Calculated properties

gas-phase ion-pair dissociation e⁻ + SnH2(OH)2 → SnH(OH)2⁺ + H⁻ + e⁻ / PBE0-D3(BJ)//ωB97X-D3(BJ) (remark: not checked against measurements) / thermochemical onset at 0 K 10.03 eV
fluorine-doped P6₃mc ZnO with 2.08% substitution on the oxygen sublattice (8.8×10²⁰ dopant atoms/cm³), periodic neutral impurities, r2SCAN lattice of the undoped host, spin-orbit coupling neglected / TASK on r2SCAN geometries (remark: not checked against measurements) / cell volume times rms matrix element of the dopant potential between conduction states separated by 0.60 Å⁻¹ and lying 1.05 eV from the band edge 34 eV Å³
hydrogenated amorphous silicon carbide (SiC:H) with 42% H (modelled as Si40C44H60), reaction Si-Si + HF → Si-F + H-Si of one molecule with one Si-Si bond, at one 2.47 Å bond picked for a low transition state, with the attacked Si bonded to 3 C and 1 Si, and the leaving Si to 3 C and 1 Si at angles of 101°, 110° and 119° to the bond / rev-vdW-DF2 on r2SCAN+rVV10 geometries (remark: barely checked against measurements; the glass is a bond-switching model; other bonds change too; probably about 0.2 eV too low, to judge by coupled cluster on molecules) / energy of the transition state with respect to the separated reactants (free molecule and glass) 0.92 eV / activation energy relative to the molecule's lowest-energy state next to the bond 0.60 eV
P2(a) → 2 P(a) step on a RuAl(100) slab with Al termination / r2SCAN+rVV10//rev-vdW-DF2 (remark: the same calculation in rev-vdW-DF2 missed its lab check; the top lies below the separated reactants or products) / energy barrier for the surface reaction from the adsorbed initial state -0.03 eV
amorphous phase of InGaZnO4 (3 K/ps quench), H atom (neighbours In at 1.79 Å (which has 5 O), Ga at 2.14 Å (5 O); nearest O at 2.45 and 2.47 Å) at interstitial H (charge -1; as H on metal; nearest metals In at 1.8 Å, Ga at 2.1 Å, Ga at 2.6 Å, Ga at 2.8 Å and Ga at 2.8 Å) / r²SCAN (remark: such values missed their lab check, which had only other elements; a learned potential made the glass; usually not the lowest form at this charge; includes a lasting rearrangement of the glass) / nuclear quadrupole coupling constant C_Q of ²H 0.058 MHz / asymmetry parameter η of the electric field gradient tensor 0.05
one Sr atom on a free-standing graphene membrane from which one C atom has been removed / r2SCAN+rVV10 (remark: this method missed its lab check) / adsorption energy at the most stable site, relative to the isolated atom (positive = bound) 3.53 eV / transition-state energy for penetration relative to the free atom 3.66 eV / relative energy of the deepest site (zero: Sr atom in its bulk) -1.55 eV / formation energy of the pass-through transition state, referenced to bulk Sr 5.64 eV / energy at the most stable site relative to an adatom on the pristine sheet -2.27 eV / saddle-point energy for permeation through the sheet, relative to an adatom on the pristine sheet 4.91 eV
Si impurity in the Σ17 (410)/[001] symmetrical tilt grain boundary of fcc Cu, Γ = 1/0.79 atoms/nm² / PBEsol (remark: only its sign in r2SCAN was checked against measurements) / change in Griffith work of interfacial separation per solute atom (Rice-Wang, negative if embrittling), solute at the energetically preferred site on either fracture surface -0.05 eV
a-In-Ga-O (cation ratio In:Ga = 1:5), Ga atom (bonded to 4 O; 3.83 Å from the defect) at an O vacancy (charge +2; the missing O was bonded to 3 Ga; nearest metals Ga at 2.0 Å, Ga at 2.1 Å, Ga at 2.5 Å, In at 3.0 Å and Ga at 3.3 Å) / HSE06 on r2SCAN geometries (remark: such values missed their lab check; a learned potential made the glass) / C_Q (e²qQ/h) of ⁷¹Ga 18.4 MHz
CH2OH* → CHOH* + H* on Ru(0001) precovered with 3.9 O/nm², surface cell area 1.02 nm² / harmonic transition-state theory on rev-vdW-DF2 (remark: this method missed its lab check on clean surfaces' barriers) / log10 of the forward rate coefficient in s⁻¹ at 200 °C 9.6 / log10 of the forward rate coefficient in s⁻¹ at 300 °C 10.2 / log10 of the forward rate coefficient in s⁻¹ at 400 °C 10.6 / log10 k_b (s⁻¹ per site, unit coverages) at 300 °C 7.6
gaseous PhCHO⁺, doublet, cation of: benzaldehyde / ωB97X-D3(BJ) / d(C-O) 1.202 angstrom / shortest carbon–hydrogen bond length 1.094 angstrom / longest C-H bond 1.112 angstrom / shortest carbon–carbon bond length 1.375 angstrom / longest bond distance R(C–C) 1.509 angstrom
oxidation of the Si–Ge bond in the SiGe cluster model Si(OH)3-GeH3 by HO2⁻ in water, 1 M etchant, +3 explicit H2O, multi-step oxidation / ωB97M-V/SMD//B3LYP-D4 (remark: this method missed its lab check) / Gibbs energy change ΔG for forming the prereaction complex from the separated reactants at 25 °C -18.7 kJ mol⁻¹ / relative Gibbs energy of TS1 (Si-O formation, 25 °C, separated reactants taken as zero) 17.7 kJ mol⁻¹ / ΔG(INT) vs. separated reactants (adduct, 25 °C) -1.5 kJ mol⁻¹ / ΔG(TS2) vs. separated reactants (Ge–O forming, Si–Ge and O–O breaking, H transfer, 25 °C) 20.6 kJ mol⁻¹ / product-complex free energy at 25 °C, referenced to the free reactants -472.0 kJ mol⁻¹
gaseous AlH2(NEt2), name: (diethylamido)dihydridoaluminium / B2GP-PLYP-D3(BJ)//ωB97X-D3(BJ) (remark: not checked against measurements) / IE_ad 7.90 eV
zinc-blende InP (space group F-43m), Au on In's site / DD-RSH-CAM (remark: may be too deep) / zero-phonon transition energy for hole capture by the q = -2 defect 0.92 eV / relaxation energy for hole capture in charge state -2 0.13 eV / mean phonon energy of the q → q + 1 hole-capture transition with q = -2 24 meV / lower-bound Huang-Rhys factor for capture of a hole by the defect with charge -2 5.5 / classical hole capture barrier (q = -2) 1.17 eV / peak photon energy emitted if hole capture by the -2 charge state is radiative 0.79 eV
(101) face of alpha-cristobalite SiO2 carrying 4.9 hydroxyls per square nanometre as single silanols, N atom (in C12H30HfN3; bonded to 2 C and Hf; one of 3 alike) of the adsorbed product of the step O-H* + Hf(NEt2)4 → O-Hf(NEt2)3* + HNEt2, 0.61 nm⁻² coverage / PBEsol ΔSCF on r2SCAN+rVV10 geometries (remark: its lab check passed, but had no case like this; the product may have lower forms) / nitrogen 1s ionisation energy referred to the adsorbate-free surface's vacuum level after calibration against a single measured line 402.95 eV
Hf2Pd2In (space group P4/mbm), r2SCAN structure / LAK / average carrier speed at the Fermi level 5.46 ×10⁵ m/s
a 5-atom Ag cluster on a free monolayer of MoS2, with one top S in 16 missing, lowest form found, unreacted with the surface / r2SCAN+rVV10 (remark: this method missed its lab check; each separated part has a vacancy of its own) / per-atom dissociation energy of the supported cluster into isolated adatoms -0.54 eV / dissociation energy for loss of one atom as an isolated adatom -0.78 eV / fragmentation energy into adsorbed clusters of 3 and 2 atoms 0.12 eV
GaN(10-10)-supported Ti_2 cluster (bare support) / r2SCAN+rVV10 (remark: this method missed its lab check; reactions weren't searched for, so a lower one may exist) / energy difference E(surface bonds broken) − E(lowest intact form) -0.84 eV
β-silicon carbide, Bi_Si defect, q = +1, n_def = 1 × 10²⁰ cm⁻³, no scattering by free carriers / r2SCAN + T-matrix and Boltzmann transport (remark: this method missed its lab check on dopants that give free carriers; the defect's scattering is probably a little low) / mean phonon relaxation rate due to defect scattering at 2 THz 5.9 ns⁻¹ / mean phonon relaxation rate due to defect scattering at 3 THz 180 ns⁻¹ / mean phonon relaxation rate due to defect scattering at 4 THz 590 ns⁻¹ / mean phonon relaxation rate due to defect scattering at 6 THz 77 ns⁻¹ / mean phonon relaxation rate due to defect scattering at 8 THz 65 ns⁻¹ / mean phonon relaxation rate due to defect scattering at 12 THz 68 ns⁻¹
Si–N bond cleavage by HF together with H3O⁺ in the silicon nitride cluster model SiF3-NH2 in aqueous solution, 3 more waters included explicitly, 1 mol dm⁻³ etchant with its components already associated, proceeds associatively / ωB97M-V/SMD//B3LYP-D4 (remark: this method missed its lab check; the change with temperature is unreliable; ωB97M-V's Si-N barriers are far below those from measured etch rates) / maximum Gibbs energy rise from the reactants or any minimum to a later transition state at 80 °C 72.8 kJ mol⁻¹ / log₁₀(k_TST/s⁻¹) per bond (80 °C, [preassociated etchant] = 1 M) 2.1
CO2 adsorbed on Al-terminated θ-CuAl2(001) / RPBE//rev-vdW-DF2 (remark: the same calculation in rev-vdW-DF2 missed its lab check on binding energies) / adsorption free energy in the harmonic approximation at 200 °C and 10 Pa 0.51 eV / adsorption free energy in the harmonic approximation at 300 °C and 10 Pa 0.76 eV / adsorption free energy in the harmonic approximation at 400 °C and 10 Pa 1.00 eV
a-In–Ga–Zn–O with cation ratio In:Ga:Zn = 2:2:1, pristine, quenched model 6 / HSE06 ΔSCF on r2SCAN geometries (remark: such values missed their lab check; a learned potential made the glass) / change in the mean O 1s − In 3d binding energy difference relative to crystalline In2O3 0.09 eV / Δ(ΔBE) vs. crystalline β-Ga2O3 (mean O 1s BE minus mean Ga 2p BE) -0.28 eV / change in the mean O 1s − Zn 2p binding energy difference relative to crystalline ZnO -0.28 eV
a free-standing (010) film of 8 cation layers cut from polar orthorhombic (Pca21) HfO2, polar axis c, with 2 × (O replaced by 2 F) on each face per 26 Å² cell / PBEsol on r2SCAN+rVV10 geometries (remark: not checked against measurements) / E_surf (mean of both faces, relative to the crystal and free HF and H2O at 0 K) -0.95 J/m2 / E_form referenced to monoclinic P21/c bulk and free molecular HF and H2O at 0 K -136.0 meV per cation / parent bulk phase energy with the monoclinic (P21/c) bulk set to zero 60.0 meV per cation / surface reaction energy for HF on the bare film, per O swapped for 2 F with H2O eliminated (negative if downhill) -2.357 eV / size of the vacuum-level shift from one face to the other 0.00 eV
W in place of one Ti atom 4.2 Å below the TiN(100) surface / rev-vdW-DF2 (remark: this method missed its lab check on pure metals) / W_Ti defect formation energy with chemical potentials from solid W and solid Ti 3.56 eV
wurtzite ZnO with Be on 25% of the cation sites, stress-free, one quasi-random Zn36Be12O48 cell, uniform polarization reversal through the layered hexagonal structure / r²SCAN (remark: not checked against measurements) / polarization switching barrier 180.2 meV per formula unit / total energy change on polarization reversal with the dopant configuration frozen -3.0 meV per formula unit / spontaneous polarization P_s (half the switched charge along c) 92.0 μC/cm2
a-In–Ga–Zn–O with cation ratio In:Ga:Zn = 1:1:4, O atom (bonded to 1 In, 1 Ga and 1 Zn; 3.02 Å from the defect) at an O vacancy holding one H (charge +1; as H on metal; the missing O was bonded to 2 Ga and 1 Zn; nearest metals Zn at 1.9 Å, Ga at 1.9 Å, Ga at 1.9 Å, Ga at 3.2 Å and Ga at 3.4 Å) / r²SCAN (remark: not checked against measurements; a learned potential made the glass; without the cell's charged background, about 0.2 eV higher per unit of positive charge; with the core hole its sign may differ) / initial-state O 1s core-level binding energy shift relative to the O average in the defect-free film -0.17 eV / initial-state contribution to the O 1s binding energy shift, referenced to the same atom with no defect present 0.26 eV
rhombohedral yttrium oxyfluoride (space group #166), C_F defect / r2SCAN with HSE06 band edges (remark: the host's gap may be too narrow) / (+1/+3) defect level above the top of the valence band 3.13 eV / (+1/+3) defect level below the bottom of the conduction band 3.51 eV / (-1/+1) defect level above the top of the valence band 3.82 eV / (-1/+1) defect level below the bottom of the conduction band 2.82 eV / (-2/-1) defect level above the top of the valence band 4.41 eV / (-2/-1) defect level below the bottom of the conduction band 2.23 eV
AlH(CH3)2Cl* → Al(CH3)2Cl* + H* step on the Al-terminated γ-TiAl(110) slab / harmonic transition-state theory on optB88-vdW//rev-vdW-DF2 (remark: the same calculation in rev-vdW-DF2 missed its lab check on barriers; the saddle has no imaginary mode on a rigid slab) / log10 k_b (s⁻¹ per site, unit coverages) at 300 °C 7.6
monoclinic gallia, C_O-Ga_i, charge +1, at a 3-fold site of O and a 4-fold site of Ga, C1 but nearly Cs symmetry, atom: the defect's C, with 4 Ga as neighbours / r²SCAN / Einstein frequency along the stiffest axis (all other atoms fixed) 892 cm^-1 / ν̃_E (intermediate-stiffness axis, all other atoms fixed) 724 cm^-1 / Einstein-oscillator wavenumber ν̃_E for one atom vibrating along its axis of smallest force constant in an otherwise rigid lattice 703 cm^-1
SiHCl3(ads) → SiCl3(ads) + H(ads) on Si-terminated tetragonal MoSi2(112) / optB88-vdW//rev-vdW-DF2 (remark: the same calculation in rev-vdW-DF2 missed its lab check) / energy barrier for the surface reaction from the adsorbed initial state 0.55 eV / E_TS − E(gas-phase reactant) 0.05 eV
gaseous In(hfac), name: (hexafluoroacetylacetonato)indium / binary-encounter-Bethe (BEB) theory on Hartree-Fock orbitals with an ωB97M-V threshold (remark: not checked against measurements) / electron-impact total ionization cross section (TICS) at 10 eV 0.0667 Å² / electron-impact total ionization cross section (TICS) at 12 eV 0.598 Å² / electron-impact total ionization cross section (TICS) at 15 eV 1.51 Å² / electron-impact total ionization cross section (TICS) at 20 eV 3.51 Å² / electron-impact total ionization cross section (TICS) at 30 eV 8.66 Å² / electron-impact total ionization cross section (TICS) at 50 eV 14.9 Å²
gaseous MnH(CO), name: carbonylhydridomanganese / r2SCAN-D4//ωB97X-D3(BJ) (remark: not checked against measurements) / vertical ionization potential 7.63 eV / IE_ad 7.15 eV / E(neutral) − E(anion) with both at the neutral equilibrium geometry 0.74 eV / adiabatic electron affinity 0.65 eV / E(neutral) − E(anion) at the anion's equilibrium geometry 0.65 eV
a-Ga-Zn-O (cation ratio Ga:Zn = 1:2), O atom (bonded to 1 Ga and 3 Zn; 3.15 Å from the defect) at an O vacancy holding one H (charge +1; as H on metal; the missing O was bonded to 2 Ga and 2 Zn; nearest metals Ga at 1.7 Å, Zn at 2.5 Å, Zn at 2.7 Å, Zn at 3.4 Å and Ga at 3.6 Å) / r²SCAN (remark: not checked against measurements; a learned potential made the glass; includes a lasting rearrangement of the glass; without the cell's charged background, about 0.2 eV higher per unit of positive charge; with the core hole its sign may differ) / initial-state O 1s core-level binding energy shift relative to the O average in the defect-free film 0.04 eV / initial-state contribution to the O 1s binding energy shift, referenced to the same atom with no defect present -0.14 eV